Simulation summary

1. Ta2O5 (Pmmn), Pt substituting for Ta, 12.5% Pt: r²SCAN+rVV10 (remark: doubtful: the moment doesn't fit the electron count, so bands are partly filled on this k-mesh) cell spin magnetic moment 0.875 Bohr magnetons, maximum local spin moment 0.262 Bohr magnetons
2. tetragonal Rb2PdAgF6 (I4/mmm), point defect V(F)[0] (site 2 of 2), supercell size: 30 atoms: DFT-r2SCAN electronic density of states near the Fermi level (within about 0.4 eV) 0.234 states/eV per atom
3. monoclinic La3Ag4Sn2Ge2 (C2/m): MACE-MPA-0 (machine-learned potential) atomic volume 24 Å^3/atom
4. scheelite-type calcium molybdenum oxide, point defect Ta(Ca), substituted fraction x = 1/4: DFT-r2SCAN (remark: doubtful: the result may have an error that comes from the set-up or the analysis) maximum local spin moment 0.595 Bohr magnetons
5. Ca3Mg2Al (Cmmm): r²SCAN+D3(BJ)-ATM electronic density of states near the Fermi level (within about 0.4 eV) 0.669 states/eV per atom
6. hexagonal ZrOs3B2 (P6/mmm): DFT-PBEsol theoretical bandgap 0.0 eV
7. monoclinic Mg5VO6 (C2/m), point defect F(i)[0], 36-atom supercell, referenced to the pure elements: DFT-PBEsol E_f -0.3 eV
8. (100)-oriented tetragonal CsNaSb surface (I4/mmm), film thickness 8.2 Å: r²SCAN+rVV10 electronic density of states near the Fermi level (within about 0.2 eV) 0.702 states/eV per atom
9. (110)-oriented cubic CrMn2Si surface (Fm-3m), film thickness 7.8 Å: SevenNet-l3i5 (machine-learned potential) surface energy σ 2.2 J/m²
10. (110)-oriented monoclinic TiTa2Nb2 surface (C2/m), film thickness 8.7 Å: DFT-r2SCAN electronic density of states near the Fermi level (within about 0.2 eV) 1.355 states/eV per atom
11. HRhS2, point defect As(S) (4-fold site) in a sheet, substituted fraction x = 1/16: DFT-r2SCAN a 3.557 Å, lattice parameter b 4.636 Å, thickness between the outermost atoms 6.270 Å, average bond length at the dopant site (4 nearest neighbors) 2.404 Å, areal strain based on area per atom 0.352 %
12. orthorhombic In2GaAl4P7 (Imm2), point defect Tl(In), substituted fraction x = 1/4: vdW-DF3-opt1 (remark: doubtful: it includes the strain energy of another functional's geometry) substitutional energy 1.0 eV
13. orthorhombic InGa4Te7 (Pmn21), point defect Si(Ga) (site 2 of 2), substituted fraction x = 1/8: vdW-DF3-opt2 (remark: doubtful: it includes the strain energy of another functional's geometry) substitutional energy 0.4 eV
14. monoclinic Ti8Co3Ni (C2/m): DFT-HSE06 electronic density of states near the Fermi level (within about 0.4 eV) 0.592 states/eV per atom, spin polarization around the Fermi energy 19.74 %, maximum local spin moment 1.670 Bohr magnetons
15. rhombohedral Sn3Si4Ge7 (R3), point defect V(Si)[0] (site 1 of 2), supercell size: 28 atoms: DFT-r2SCAN (remark: doubtful) cell spin magnetic moment 0.500 Bohr magnetons, maximum local spin moment 0.157 Bohr magnetons
16. orthorhombic germanium(II) fluoride (GeF2) (P212121), point defect Bi(Ge), substituted fraction x = 1/8: r²SCAN+rVV10 substitutional energy 0.8 eV
17. (10-10)-oriented trigonal La3BiSe2 surface (P-3m1), film thickness 15.2 Å: DFT-HSE06 (remark: doubtful: it includes the strain energy of another functional's geometry) surface energy σ 0.9 J/m²
18. rhombohedral Zn7S4Te3 (R3m), point defect Se(Te) (site 1 of 3), substituted fraction x = 1/9: DFT-PBEsol (remark: doubtful: it relaxed to a cell whose proportions differ from the given one's by over 8%) substitutional energy -0.8 eV
19. SiN2 (Pa-3), (110) surface, 6.3 Å film: DFT-PBEsol theoretical minimum vertical band gap 0.586 eV
20. monoclinic SrPt3P (C2/m), point defect K(Sr), substituted fraction x = 1/6: DFT-HSE06 (remark: doubtful: the cells may differ in a second way, such as a distortion that only some of them made, so their differences needn't come from the stated change) electronic density of states near the Fermi level (within about 0.4 eV) 0.204 states/eV per atom
21. rhombohedral In5Al3As4Sb4 (R3m), point defect V(As)[0] (site 1 of 4), 48-atom supercell, referenced to the pure elements: DFT-r2SCAN E_f 3.5 eV
22. tetragonal Ag3Cu2 (P4/nmm): DFT-PBEsol lowest zone-center optical phonon frequency (negative if imaginary) 43.44 1/cm
23. (10-11)-oriented rhombohedral Ni3Sn2 surface (R-3m), film thickness 17.6 Å: r²SCAN+rVV10 work function 4.6 eV
24. monoclinic Nb4CoIr3 (Pm): DFT-r2SCAN atomic volume 16 Å^3/atom
25. cubic perovskite BaNbO3 (Pm-3m), point defect Mo(Nb), substituted fraction x = 1/8: DFT-HSE06 (remark: doubtful) cell spin magnetic moment 6 Bohr magnetons
26. hexagonal Y5Si3 (P63/mcm), point defect Ca(Y) (15-fold site), 5% Ca doping: DFT-r2SCAN electronic density of states near the Fermi level (within about 0.4 eV) 0.558 states/eV per atom
27. tetragonal MgSc3Ru2 (P4/mmm): HISS electronic density of states near the Fermi level (within about 0.4 eV) 0.445 states/eV per atom
28. orthorhombic Zr2Ti3N5 (Immm): DFT-PBEsol atomic volume 10 Å^3/atom
29. triclinic CuCo2As2O8 (P-1), point defect P(As), substituted fraction x = 1/8: DFT-PBEsol cell spin magnetic moment 28 Bohr magnetons, maximum local spin moment 2.601 Bohr magnetons
30. ScIrCoIn (F-43m), (110) surface, 4.4 Å film: vdW-DF spin polarization around the Fermi energy -49.74 %, maximum local spin moment 0.855 Bohr magnetons
31. cubic IrGe2 (Fm-3m), point defect Sb(Ge), substituted fraction x = 1/16: rev-vdW-DF2 (remark: doubtful: it includes the strain energy of another functional's geometry) substitutional energy 0.3 eV
32. (100)-oriented tetragonal LaCoNiAs2 surface (I-4m2), film thickness 6.1 Å: DFT-HSE06 (remark: doubtful: it includes the strain energy of another functional's geometry) surface energy σ 1.3 J/m²